Computed values

[PBEsol on r2SCAN geometries] Ti3SiC2 [No. 194], Mg interstitial migration (remark: not checked against measurements; a lower, disordered structure isn't counted): Em in the (001) plane = 0.16 eV, solution energy at the highest saddle point, relative to bulk Mg = 2.75 eV
[r2SCAN on HSE06 geometries] monoclinic ZrO2 [No. 14], Ti(Zr)-Hf(Zr) complex, charge -2, spin 1, about C1 symmetry, nucleus: O with 2 Zr at 2.11 to 2.20 Å, 1 Hf at 2.12 Å and 1 Ti at 2.31 Å, 2.31 Å from the atom with the most spin (remark: in a test radical the isotropic part was over 25% off the all-electron value): a_iso(¹⁷O) = 0.14 MHz, electron–nuclear dipolar coupling constant T for ¹⁷O (A∥ = A_iso + 2T) = 0.42 MHz
[r2SCAN ΔSCF on r2SCAN+rVV10 geometries] AlN(0001), with three F for every four top Al atoms, C atom (bonded to 3 H, and to Al of the surface) of intact adsorbed InMe3, coverage 1.00 per nm² (remark: its lab check passed, but had no case like this; the slab has an unscreened polarization field; partly dissociated, with a bond stretched by over 18%; the slab's own field lowers the top's lines by roughly 0.55 eV against the substrate's; at best metastable, as a reacted form is lower; a bond of the surface opens): C 1s BE (vs. E_vac of the adsorbate-free surface, one-point calibration to experiment) = 289.39 eV
[ωB97M-V/SMD//B3LYP-D4 with no outer waters] [Sc(C6H4O2)(H2O)4]+ in water, octahedral, singlet, ligand bound by 2 phenolic O; ligand, in any protonation state: catecholate: partial charge on Sc from IAO population analysis = 1.46 e, IAO group charge of cat = -1.21 e, average IAO charge per water ligand = 0.19 e, IAO charge on the most positive H = 0.444 e
[LC-ωPBE-D3(BJ)/SMD//B3LYP-D4] Ge-N scission by HF2⁻ at an oxidized Ge nitride surface (aqueous, cluster model GeF3-NHGe(OH)3), 3 further explicit waters, etchant at 1 mol/L, associative path (remark: this method missed its lab check): G(TS4) − G(separated reactants), Ge-F forms, H transfer, 25 °C = -20.5 kJ mol⁻¹, G(INT4, adduct) − G(separated reactants) at 25 °C = -81.0 kJ mol⁻¹, G_rel of the fifth TS (2 H transfers) at 25 °C, referenced to the free reactants = -61.0 kJ mol⁻¹, Gibbs energy change from the separated reactants to the fifth intermediate (adduct) at 25 °C = -82.6 kJ mol⁻¹, Gibbs energy of the sixth transition state relative to the separated reactants (Ge-N breaks and H transfer, 25 °C) = -31.5 kJ/mol, G(product complex) − G(separated reactants) at 25 °C = -102.2 kJ mol⁻¹
[PBEsol on HSE06 geometries] HfZrO4 [Pc], La on Zr's site next to Ta on Hf's site, polar orthorhombic phase, Hf and Zr in alternate (001) planes, charge +1, spin 1/2, about C1 symmetry, nucleus: La with 8 O at 2.29 to 2.88 Å, part of the defect, 2.32 Å from the atom with the most spin (remark: a lower, rearranged state exists): net unpaired spin inside the atomic Voronoi polyhedron = 0.035 electrons
[DFT-r2SCAN] a-InGaZnO (In:Ga:Zn = 1:4:1), In atom (bonded to 5 O at 2.12 to 2.18 Å), defect-free, quenched sample 5 (remark: such values missed their lab check, which had only other elements; a learned potential made the glass): nuclear quadrupole interaction constant C_Q(¹¹⁵In) = -189 MHz, quadrupolar asymmetry parameter ηQ = 0.80
[HSE06 on r2SCAN geometries] InP (F-43m) with Hg replacing 3.12% of the In atoms (6.1×10²⁰ cm⁻³), periodic array of neutral dopants, at the undoped r2SCAN+rVV10 lattice, no spin-orbit coupling (remark: not checked against measurements): VBM position above EF in the charged, jellium-compensated undoped cell with the same hole count = 0.185 eV
[B3LYP-D4/C-PCM] the first transition state in the aqueous cleavage of the Si-O bond of SiH3-OH by acid hydrolysis with H3O⁺, 3 further explicit waters, etchant at 1 mol/L, associative path; at this point: Si-O forms and H transfer: Si(central)–O(leaving) bond length = 1.725 Å, imag. freq. (abs. value) = 460 cm⁻¹, bond-forming Si–O distance = 2.539 Å, angle between the forming bond and the leaving-group bond = 179 °
[r2SCAN-D4//ωB97X-D3(BJ)] gas-phase ligand exchange W((CH3)3CN)2(N(CH3)2)2 + BH3 → WH((CH3)3CN)2(N(CH3)2) + BH2N(CH3)2 (remark: not checked against measurements): singlet TS enthalpy at 298 K with respect to the isolated reactants (step 2 of 2) = -96.8 kJ mol⁻¹
[DFT-r2SCAN] amorphous Ga-Zn oxide (Ga:Zn = 2:1), Ga atom (bonded to 4 O; 1.85 Å from the defect) at an O vacancy (charge +2; the missing O was bonded to 2 Ga and 1 Zn; nearest metals Ga at 1.9 Å, Ga at 2.0 Å, Zn at 2.0 Å, Zn at 3.2 Å and Ga at 3.3 Å) (remark: such values missed their lab check; a learned potential made the glass; includes a lasting rearrangement of the glass): ⁷¹Ga quadrupole coupling C_Q (eQV_zz/h) = -15.1 MHz, quadrupolar asymmetry parameter ηQ = 0.68
[r2SCAN+rVV10] Si36O75H6 model of amorphous SiO2 with a 1:6 OH-to-Si ratio, reaction Si-O + HBr → Si-Br + H-O of one molecule with one Si-O bond, at one 1.63 Å bond picked for a low transition state, with the attacked Si bonded to 4 O, and the leaving O to 2 Si at an angle of 136° to the bond (remark: the glass is a bond-switching model): zero-point vibrational energy correction for the pre-reactive complex with respect to the separated molecule and glass = 0.04 eV, ΔE_ZPE for the reaction (starting from the free gas and the empty glass) = 0.13 eV
[LAK on r2SCAN geometries] amorphous ternary oxide containing indium and gallium in a mole ratio of 1 to 5, O atom (bonded to 1 In and 2 Ga; 3.22 Å from the defect) at an O vacancy (charge +2; the missing O was bonded to 3 Ga; nearest metals Ga at 1.8 Å, Ga at 2.3 Å, Ga at 2.4 Å, Ga at 2.5 Å and In at 3.5 Å) (remark: such values missed their lab check; a learned potential made the glass): C_Q (e²qQ/h) of ¹⁷O = 5.45 MHz
[optB86b-vdW on r2SCAN geometries] HfB2 [No. 191], Sn(Hf) center (remark: not checked against measurements; may not be converged with the cell's size): heat of solution of tin (references: bulk Sn and bulk Hf) = 7.06 eV
[LAK on r2SCAN geometries] rutile GeO2 (P42/mnm) with a 2.08% F fraction on the O sublattice (1.5×10²¹ cm⁻³), periodic array of neutral dopants, at the undoped r2SCAN lattice, no spin-orbit coupling (remark: not checked against measurements): n/ND = 1
[DFT-PBEsol] cubic BAs [F-43m], interstitial Ti, charge +1, 3 unpaired electrons: d_Ti–B (4 nearest B) = 2.15 Å, Ti–B stretching force constant for the 4 nearest B neighbors = 7.2 eV/Å², d_Ti–As (6 nearest As) = 2.53 Å, Ti–As stretching force constant for the 6 nearest As neighbors = 7.3 eV/Å²
[r2SCAN + T-matrix and Boltzmann transport] monoclinic Ga2O3, Se(O) center, threefold (two octahedral Ga neighbors) O site, charge +2, Se relaxed off the site, no free-carrier scattering, 1e20 defects/cm³, averaged over directions (remark: this method missed its lab check on dopants that give free carriers): lattice thermal conductivity κL at 300 K in the mass-only approximation for defect scattering = 17.4 W/m·K
[HSE06 ΔSCF on r2SCAN+rVV10 geometries] OH-terminated α-cristobalite SiO2(101) bearing 4.9 single Si–OH groups per square nanometer, N atom (in C4H13N2OV; bonded to 2 C and V; one of 2 alike) of the adsorbed product of the step O-V(NMe2)3* + H2O → O-V(NMe2)2(OH)* + HNMe2 (earlier: V(NMe2)4 binds at O-H and loses NMe2 as HNMe2), coverage 0.61 per nm² (remark: its lab check passed, but had no case like this; the product may have lower forms): N 1s BE (vs. E_vac of the adsorbate-free surface, one-point calibration to experiment) = 404.12 eV
[DFT-r2SCAN] Mo3Al [Pm-3n], Sc migration by the vacancy mechanism, on Mo's site, paired with a vacancy of Mo, rich limits set by the pure elements or spontaneous vacancies, ignoring other compounds (remark: this method missed its lab check; an upper bound; diffusion in real samples may be far faster): Ea for diffusion, equilibrium cv, Mo-rich = 6.59 eV, Ea for diffusion, equilibrium cv, Al-rich = 6.24 eV
[LC-ωPBE-D3(BJ)/SMD//B3LYP-D4] OH⁻-mediated aqueous cleavage, with N(CH3)4⁺, of the Si-Si bond of SiHF-Si on a cage edge, in a ten-atom silicon cluster model capped with H mimicking a (100) face, 3 further explicit waters, etchant at 1 mol/L, its parts already together, associative path (remark: this method missed its lab check; the change with temperature is unreliable; rough, as its top isn't a saddle): log10 of the Eyring rate constant per bond (s⁻¹) at 80 °C and 1 M preassociated etchant = 7.6
[r2SCAN+rVV10] hydroxylated (0001) slab of hexagonal La2O3 (OH coverage: 10.0 nm⁻²), surface O atom (bonded to H and La, and to Al of the adsorbate; 0.2 Å above the adsorbate-free surface's top heavy atom) beside the adsorbed product of the step O-H* + O-AlMe2* → (O)2AlMe* + CH4 (earlier: AlMe3 monomer binds at O-H and loses Me as CH4), coverage 0.83 per nm² (remark: one of several forms of this termination; the surface is metastable, as it has a lower form; the product may have lower forms): O–H bond length = 0.96 Å, O–La bond length = 2.53 Å, O(surface)-Al(adsorbate) bond distance = 1.84 Å
[DFT-HSE06] zinc-blende ZnS [F-43m], Nb on Zn's site: zero-phonon line for electron capture in charge state +2 = 2.64 eV, lattice relaxation energy for electron capture by the +2 charge state = 0.37 eV, avg. phonon energy (e⁻ capture at q = +2) = 37 meV, Huang–Rhys factor (lower bound) for electron capture in the +2 charge state = 10.1, classical nonradiative multiphonon (NMP) barrier for electron capture in charge state +2 = 3.49 eV, PL band maximum ħω_max for radiative capture of a CBM electron in charge state +2 = 2.27 eV
[DFT-r2SCAN] a-InGaZnO (In:Ga:Zn = 2:1:3), O atom (bonded to 2 In and 2 Zn; 2.68 Å from the defect) at an O vacancy holding two H (charge 0; as two H on metals; the missing O was bonded to 1 Ga and 3 Zn; nearest metals Zn at 1.9 Å, Zn at 2.0 Å, Zn at 2.5 Å, Ga at 3.2 Å and Zn at 3.3 Å) (remark: such values missed their lab check; a learned potential made the glass): C_Q (e²qQ/h) of ¹⁷O = 3.13 MHz, quadrupolar asymmetry parameter ηQ = 0.16
[r2SCAN-D4//ωB97X-D3(BJ)] encounter complex for gas-phase conversion of WH2Br3 and AlH3 into WH3Br2 and AlH2Br by ligand exchange, doublet (remark: not checked against measurements; strong spin-orbit coupling is left out): enthalpy relative to the separated reactants at 298 K = -124.9 kJ mol⁻¹
[G0W0@ωB97X-D3(BJ)//ωB97X-D3(BJ)] gaseous SiH3(OH), name: silanol (remark: not checked against measurements): vertical ionization energy from occupied level 7 (counted from the HOMO, degenerate levels as one) = 31.7 eV
[r2SCAN+rVV10//rev-vdW-DF2] Ru(Me-amd)2(CO)2 adsorbed on Al-terminated RuAl(100) precovered with 14.9 Al per nm², 1.61 nm² cell, Me-amd: N,N'-dimethylacetamidinate (remark: the same calculation in rev-vdW-DF2 missed its lab check on clean surfaces; the surface itself rearranges; the layer is metastable; it binds differently on the clean surface): change in adsorbate binding energy from the clean surface (positive = weakened, negative = strengthened) = -0.28 eV
[r2SCAN+rVV10] amorphous SiOₓ with x = 1.5 (modelled as Si44O66), reaction Si-Si + H2 → Si-H + H-Si of one molecule with one Si-Si bond, at one 2.36 Å bond picked for a low transition state and for a low product, with the attacked Si bonded to 2 O and 2 Si, and the leaving Si to 2 O and 2 Si at angles of 100°, 101° and 108° to the bond, in the product (remark: the glass is a bond-switching model): Bader atomic charge Q of the attacked silicon centre = 2.09 e, Bader charge on the leaving Si atom = 2.28 e, partial charge (Bader) on the attacking H of the molecule = -0.68 e, Bader charge q(H) of the transferred atom = -0.65 e
[PBEsol ΔSCF on r2SCAN+rVV10 geometries] bare a-InGaZnO4, Hf atom (in C4H12HfN2; bonded to 2 N, and to 3 O of the surface) of the adsorbed product of the step Hf(NMe2)3* → Hf(NMe2)2* + NMe2* (earlier: Hf(NMe2)4 dissociates at its bond to NMe2), coverage 0.86 per nm² (remark: its lab check passed, but had no case like this; one small patch, and a learned potential made the glass; its calibration, in a metal, may not carry over; the product may have lower forms; less sure for a transition metal in a compound): Hf 4f7/2 BE (vs. E_vac of the adsorbate-free surface, one-point calibration to experiment) = 20.89 eV
[PBE0-D3(BJ)//ωB97X-D3(BJ)] the reactant complex of the gas-phase protolysis ZrCl4 + CH3SH → Zr(CH3S)Cl3 + HCl, singlet (remark: not checked against measurements): enthalpy relative to the separated reactants at 298 K = -58.0 kJ mol⁻¹
[r2SCAN with half a core hole] amorphous ternary oxide containing gallium and zinc in a mole ratio of 1 to 5, O atom (neighbours Zn at 1.95 Å (which has 3 O), Zn at 1.97 Å (4 O), Zn at 2.02 Å (4 O), Zn at 2.02 Å (4 O); 2.99 Å from the defect) at an O vacancy (charge 0; the missing O was bonded to 2 Ga and 1 Zn; nearest metals Ga at 1.5 Å, Ga at 1.5 Å, Zn at 2.1 Å, Zn at 3.0 Å and Zn at 3.4 Å) (remark: such values missed their lab check; a learned potential made the glass): ΔE_onset (O K-edge XAS, relative to the same atom without the defect) = -0.24 eV, change in oxygen K-edge X-ray absorption centroid energy from that of the same atom without the defect = 0.00 eV
[optB88-vdW on rev-vdW-DF2 geometries] clean rutile SnO2(110), ordered monolayer of the carboxylic acid C12H25NO2 (R-COOH → RCOO* + H*, R = 11-aminoundecyl, H* on a surface anion) (remark: not checked against measurements; sensitive to the slab's thickness; a small difference, which magnifies errors; at one density or more, not every molecule is bonded to the surface; at one density or more, protons moved, so the layer isn't quite the equation's product): grafting energy per additional molecule between grafting densities of 3.11 and 4.66 nm⁻² (negative = favourable) = -2.4 eV
[optB88-vdW//rev-vdW-DF2] SiH3N(CH3)2 adsorbed on Ni/Si-terminated NiSi(111) precovered with 0.6 iPr-dad per nm², 1.54 nm² cell, iPr-dad: 1,4-diisopropyl-1,4-diazabutadiene (remark: the same calculation in rev-vdW-DF2 missed its lab check on clean surfaces; an adsorbed state may be short-lived): chemisorption or physisorption energy (negative if bound) = -1.21 eV